rhombohedral Lu2ScTe3 (R-3)
functional: r2SCAN
crystallographic density D_x: 7.95 g/cm^3
E_coh per atom: 4.56 eV/atom
density of states at the Fermi energy: 0.61 per eV per atom

Ac2MnTcO6 (Fm-3m)
functional: r2SCAN+U
crystallographic density D_x: 8.73 g/cm^3

cubic Mn4Ni5As4 (P-43m)
functional: r2SCAN
crystallographic density D_x: 7.41 g/cm^3
formation energy with respect to competing phases: 61 meV/atom
E_coh per atom: 4.00 eV/atom
density of states at the Fermi energy: 0.52 per eV per atom

orthorhombic RbCuCl3 (Pbcn)
functional: PBE
crystallographic density D_x: 2.98 g/cm^3
formation energy with respect to competing phases: 19 meV/atom
E_coh per atom: 2.86 eV/atom